Zn replacing Al or In at the interface of In0.5Al0.5As grown on InP(001), 1.43×10¹⁴ cm⁻²
functional: r2SCAN
dopant energy on the Al sublattice deep inside In0.5Al0.5As, relative to the primary interface site: 0.01 eV

Al in place of Si at the interface of CoSi2(001) on Si(001), with half a plane of Co, 1.69×10¹⁴ per cm²
functional: HSE06
remark: the contact is strongly strained; an idealized interface; the same calculation in r2SCAN failed its lab check
total energy with the impurity replacing Si in the interior of Si minus that with it at the main interface site: 1.39 eV
dopant energy on the Si lattice site in the third Si atomic layer from the interface, relative to the primary interface site: 1.05 eV
solute energy relative to the main interface site (substituted for Si, second atomic layer on the CoSi2 side): 0.00 eV
dopant energy on the Si sublattice deep inside CoSi2, relative to the primary interface site: 0.28 eV

Bi-doped type-B NiSi2/Si(111) interface (Bi on Si site), 1.95×10¹⁴ cm⁻²
functional: r2SCAN
remark: a nearly equal site gives another shift; an idealized interface; this method failed its lab check
dopant energy on the Si sublattice deep inside NiSi2, relative to the primary interface site: 1.86 eV

Ge/Si(001) heterojunction with C on an interfacial Ge or Si site, 1.69×10¹⁴ cm⁻²
functional: r2SCAN
total energy with the impurity replacing Ge in the interior of Ge minus that with it at the main interface site: 0.41 eV

C substituting for Si at the WSi2(110)/Si(001) interface, 1.12×10¹⁴ cm⁻²
functional: HSE06
remark: another sort of site lies lower; an idealized interface; the same calculation in r2SCAN failed its lab check
total energy with the impurity replacing Si in the interior of Si minus that with it at the main interface site: 0.75 eV
dopant energy on the Si lattice site in the third Si atomic layer from the interface, relative to the primary interface site: 0.00 eV
relative energy of the interface interstitial (main interface site as zero): -0.71 eV
dopant energy on the Si sublattice deep inside WSi2, relative to the primary interface site: 3.12 eV

Be replacing Al or Ga at the interface of Al0.25Ga0.75As grown on GaAs(001), 1.56×10¹⁴ cm⁻²
functional: r2SCAN
dopant energy on the Ga sublattice deep inside GaAs, relative to the primary interface site: -0.03 eV
energy change on moving the impurity from the main interface site to the Ga site in the 7th atomic layer of GaAs: -0.02 eV
energy relative to the main interface site (Ga site, third atomic layer of GaAs): 0.00 eV
relative energy when substituting for Ga in the first GaAs atomic layer (main interface site = 0): 0.02 eV
solute energy relative to the main interface site (substituted for Ga, second atomic layer on the Al0.25Ga0.75As side): 0.04 eV
solute energy relative to the main interface site (substituted for Al, second atomic layer on the Al0.25Ga0.75As side): 0.02 eV

B_Si substitutional defect at the Si(111)/C49-TiSi2(131) interface, 1.3×10¹⁴ cm⁻²
functional: r2SCAN
remark: another sort of site lies lower; an idealized interface; this method failed its lab check
total energy with the impurity replacing Si in the interior of Si minus that with it at the main interface site: 0.60 eV
energy change on moving the solute from the main interface site to a substitutional site in the 6th Si atomic layer: 0.52 eV
dopant energy on the Si lattice site in the third Si atomic layer from the interface, relative to the primary interface site: 0.37 eV
total energy with the impurity replacing Si in the first atomic layer of Si minus that with it at the main interface site: 0.46 eV
relative energy of the interface interstitial (main interface site as zero): -0.24 eV
energy change on moving the impurity from the main interface site to a substitutional Si site in the second atomic plane of C49-TiSi2: 0.00 eV

Sb_(Ge,Si) at the NiSi0.5Ge0.5(10-1)/Si0.5Ge0.5(111) interface, 1.88×10¹⁴ cm⁻²
functional: r2SCAN
remark: a nearly equal site gives another shift; an idealized interface; this method failed its lab check
relative energy when substituting for Si in the first NiSi0.5Ge0.5 atomic layer (main interface site = 0): 0.01 eV
dopant energy on the Ge sublattice deep inside NiSi0.5Ge0.5, relative to the primary interface site: 0.53 eV

Y in place of Ti at the interface of C54-TiSi2(010) on Si(001), 1.35×10¹⁴ per cm²
functional: r2SCAN
remark: the contact is strongly strained; an idealized interface; this method failed its lab check
total energy with the impurity replacing Si in the interior of Si minus that with it at the main interface site: 3.93 eV
site preference energy relative to the main interface site, Ti-substitutional, first atomic layer of C54-TiSi2: 0.82 eV
relative energy of a dopant substituting for Ti in the 2nd atomic layer of C54 TiSi2 (main interface site = 0): 0.00 eV
relative energy of the substitutional impurity on the Ti site in the third atomic layer of C54-TiSi2, referenced to the main interface site: 0.74 eV
substitutional impurity energy on the Ti site in bulk C54-TiSi2, relative to the main interface site: 1.79 eV

P substituting for Si at the PdSi(001)/Si(111) interface, 1.3×10¹⁴ cm⁻²
functional: HSE06
remark: a nearly equal site gives another shift; an idealized interface; the same calculation in r2SCAN failed its lab check
total energy with the impurity replacing Si in the interior of Si minus that with it at the main interface site: 0.71 eV
dopant energy on the Si lattice site in the third Si atomic layer from the interface, relative to the primary interface site: 0.24 eV
relative energy (Si site in the 2nd Si atomic layer vs. main interface site): 0.01 eV
relative energy when substituting for Si in the first PdSi atomic layer (main interface site = 0): 0.00 eV
dopant energy on the Si sublattice deep inside PdSi, relative to the primary interface site: 0.98 eV

Si0.5Ge0.5 on Ge(001) with a substitutional S impurity (Ge or Si site) at the interface, 1.55×10¹⁴ cm⁻²
functional: r2SCAN
remark: the alloy is an ordered stand-in
total energy with the impurity replacing Ge in the interior of Ge minus that with it at the main interface site: 0.26 eV
energy change on moving the solute from the main interface site to a substitutional site in the 6th Ge atomic layer: 0.26 eV
dopant energy on the Ge lattice site in the third Ge atomic layer from the interface, relative to the primary interface site: 0.25 eV
total energy with the impurity replacing Ge in the first atomic layer of Ge minus that with it at the main interface site: 0.17 eV
relative energy of the interface interstitial (main interface site as zero): -0.01 eV
relative energy when substituting for Ge in the first Si0.5Ge0.5 atomic layer (main interface site = 0): 0.03 eV

Mn in place of Al or Ga at the interface of Al0.25Ga0.75N on GaN(0001), 2.85×10¹⁴ per cm²
functional: HSE06
dopant energy on the Ga sublattice deep inside GaN, relative to the primary interface site: 0.01 eV
energy relative to the main interface site (Ga site, third atomic layer of GaN): 0.01 eV
relative energy when substituting for Ga in the first GaN atomic layer (main interface site = 0): 0.00 eV

H as an interstitial at the interface of GaAs on Ge(110), 1.46×10¹⁴ per cm²
functional: HSE06
remark: another sort of site lies lower
relative energy of the interface interstitial (main interface site as zero): 0.00 eV

Sn in place of Si at the interface of GaP on Si(001), 1.69×10¹⁴ per cm²
functional: HSE06
total energy with the impurity replacing Si in the interior of Si minus that with it at the main interface site: 0.08 eV
dopant energy on the Si lattice site in the third Si atomic layer from the interface, relative to the primary interface site: 0.06 eV
total energy with the impurity replacing Si in the first atomic layer of Si minus that with it at the main interface site: 0.00 eV

Al in place of Ga or In at the interface of In0.5Ga0.5As on InP(001), 1.43×10¹⁴ per cm²
functional: HSE06
dopant energy on the In sublattice deep inside InP, relative to the primary interface site: 0.02 eV
energy relative to the main interface site (In site, third atomic layer of InP): 0.00 eV
dopant energy on the Ga sublattice deep inside In0.5Ga0.5As, relative to the primary interface site: 0.16 eV

Ga_(Ge,Si) at the NiSi0.5Ge0.5(10-1)/Si0.5Ge0.5(111) interface, 1.88×10¹⁴ cm⁻²
functional: r2SCAN
remark: an idealized interface; this method failed its lab check
solute energy relative to the main interface site (substituted for Ge, second atomic layer on the NiSi0.5Ge0.5 side): 0.11 eV
dopant energy on the Ge sublattice deep inside NiSi0.5Ge0.5, relative to the primary interface site: 0.22 eV